Simulation summary

Stillinger-Weber (force field) predicts that HgZnSe2 (R3m, #160) has an average volume per atom of 25.3 Å³ per atom.
TM gives Sr4AsP11 (P1, #1) an average volume per atom of 22.9 Å³ per atom.
optPBE-vdW predicts that LiLa2FeO6 (R-3, #148) (remark: not the ground state) has an average volume per atom of 11.5 Å³ per atom.
DFT (PBEsol) predicts that Sc8CoIr (P-1) has an average volume per atom of 20.4 Å³ per atom.
hybrid DFT (HSE06) gives SiGe (P3m1, #156) an average volume per atom of 21.4 Å³ per atom.
DFT (PBEsol) gives Zr5Pt3 (P-4m2, #115) an average volume per atom of 18.6 Å³ per atom.
DFT (r2SCAN) predicts that CoGaGe (P4/nmm, #129) has an average volume per atom of 14.2 Å³ per atom.
DFT (r2SCAN) predicts that WPtAu (I4mm, #107) has an average volume per atom of 16.0 Å³ per atom.
SevenNet-0 (machine-learned potential) gives CoNi2 (I4/mmm, #139) (-1% biaxial strain in the (001) plane) an average volume per atom of 10.8 Å³ per atom.
DFT (r2SCAN) predicts that V3Mo5 (P4/mmm) (at 4 GPa) has an average volume per atom of 14.4 Å³ per atom.
r2SCAN+D3(BJ) predicts that LuScTe2BrCl (Pmm2) (+1.5% biaxial strain in the (001) plane) has an average volume per atom of 31.8 Å³ per atom.
DFT (r2SCAN) gives Na4Li2PSb (Amm2, #38) an average volume per atom of 23.9 Å³ per atom.
DFT (LDA) gives Cs2SnCl2Br2 (I4/mmm, #139) an average volume per atom of 35.7 Å³ per atom.
DFT (r2SCAN) predicts that nickel metasilicate (NiSiO3) (R-3, #148) (-2.25% uniaxial strain along [0001]) has an average volume per atom of 8.6 Å³ per atom.
DFT (PBEsol) predicts that Ti5MoAl2C4 (P-3m1, #164) has an average volume per atom of 12.4 Å³ per atom.
DFT (r2SCAN) gives SnPb3S2Se2 (Cm, #8) an average volume per atom of 27.7 Å³ per atom.
SevenNet-0 (machine-learned potential) predicts that Na2HgBi (Cmcm, #63) (remark: doubtful: it relaxed to a cell whose proportions differ from the given one's by over 8%) has an average volume per atom of 30.3 Å³ per atom.
DFT (PBEsol) gives ScInO3 (Pmn2_1, #31) an average volume per atom of 11.0 Å³ per atom.
HSEsol gives B2NP (P3m1, #156) (+1% biaxial strain in the (10-10) plane) an average volume per atom of 8.7 Å³ per atom.
DFT (r2SCAN) gives V3RuN (Pm-3m, #221) an average volume per atom of 11.8 Å³ per atom.
DFT (r2SCAN) predicts that GeSi5C2 (R3m) has an average volume per atom of 15.1 Å³ per atom.
DFT (r2SCAN) gives CaPdZnGa2 (I-4m2) an average volume per atom of 18.8 Å³ per atom.
MACE-MPA-0 (machine-learned potential) predicts that HfNbF6 (Fm-3m, #225) has an average volume per atom of 19.2 Å³ per atom.
PET-OMAD-S (machine-learned potential) predicts that K2AlH5 (P4/mmm) has an average volume per atom of 15.1 Å³ per atom.
PET-OMat-S (machine-learned potential) predicts that GaIn4As3N2 (Imm2, #44) has an average volume per atom of 22.1 Å³ per atom.
DFT (r2SCAN) gives RuCo2Ni2 (R-3m, #166) (+1.6% biaxial strain in the (0001) plane) an average volume per atom of 11.6 Å³ per atom.
DFT (PBEsol) predicts that B20 PtAl (+0.8% biaxial strain in the (111) plane) has an average volume per atom of 14.5 Å³ per atom.
r2SCAN+SOC predicts that LuScZnIn (I4/mmm, #139) (+1.5% biaxial strain in the (110) plane) has an average volume per atom of 21.7 Å³ per atom.
hybrid DFT (HSE06) gives ZrHfNbN3 (P3m1, #156) (-0.75% biaxial strain in the (0001) plane) an average volume per atom of 11.2 Å³ per atom.
DFT (PBEsol) gives titanium orthosilicate (TiSiO4) (I-4m2, #119) an average volume per atom of 20.6 Å³ per atom.
r2SCAN+SOC gives Sc3Bi2Se (Immm, #71) an average volume per atom of 24.8 Å³ per atom.
DFT (LDA) gives GaBNP (Pmc2_1, #26) an average volume per atom of 11.5 Å³ per atom.